DFT results

Compound, Symmetry, System, Functional, Remark, Result
rock-salt MnO, -, "(001) face, 11.1 Å thick", PBE, not the ground state, ⟨d_NN⟩ 2.221 Å; separation of the film's two opposite outermost atomic planes 8.988 Å; shortest interatomic distance 2.217 Å
SnSi2CGe2, Cm, "(010) face, 3.7 Å thick", PBE, -, ⟨d_NN⟩ 2.070 Å; separation of the film's two opposite outermost atomic planes 3.131 Å; shortest interatomic distance 1.795 Å
Ca2WN2, C2/m, "(010) face, 5.2 Å thick", PBE, -, ⟨d_NN⟩ 2.113 Å; separation of the film's two opposite outermost atomic planes 2.651 Å; shortest interatomic distance 1.876 Å
MgCdCl4, C2/m, "sheet, 2 layers", PBE+D3(BJ), -, ⟨d_NN⟩ 2.540 Å; distance between the outermost atomic planes 8.785 Å; mean interlayer d-spacing 5.899 Å
Al, -, "film, in (0001) orientation,, ~12 Å thick, outermost Al replaced by Cu", PBE, -, ⟨d_NN⟩ 2.606 Å; distance between the outermost atomic planes 8.495 Å; distance from a substituted site to the nearest host atom in the film 2.550 Å
PdNb2O3S3, Cm, "two-dimensional crystal, 2-layer slab", PBE+D3(BJ), -, ⟨d_NN⟩ 2.165 Å; distance between the outermost atomic planes 8.702 Å; mean interlayer d-spacing 5.543 Å
TiAl, P-6m2, "(11-20) face, 8.5 Å thick", PBEsol, -, ⟨d_NN⟩ 2.713 Å; separation of the film's two opposite outermost atomic planes 7.000 Å; shortest interatomic distance 2.678 Å
hexagonal WSi2, -, "(0001) face, 6.6 Å thick", PBEsol, -, ⟨d_NN⟩ 2.520 Å; separation of the film's two opposite outermost atomic planes 4.545 Å; shortest interatomic distance 2.436 Å
ZrSnS2Se2, P2/m, "two-dimensional crystal, 3-layer slab", PBE+D3(BJ), -, ⟨d_NN⟩ 2.616 Å; distance between the outermost atomic planes 15.07 Å; mean interlayer d-spacing 5.911 Å
CoFe, Pm-3m, "(110) face, 5.9 Å thick", PBEsol, -, ⟨d_NN⟩ 2.385 Å; separation of the film's two opposite outermost atomic planes 3.991 Å; shortest interatomic distance 2.347 Å
Mo2SSe3, Pmn2_1, "two-dimensional crystal, 1L nanosheet", PBE+D3(BJ), -, ⟨d_NN⟩ 2.465 Å; distance between the outermost atomic planes 3.406 Å; a 3.249 Å; b 5.624 Å
Ni2GeSi, Pmc21, "(010) surface, 11.5 Å film", PBE, -, ⟨d_NN⟩ 2.307 Å; separation of the film's two opposite outermost atomic planes 10.10 Å; shortest interatomic distance 2.231 Å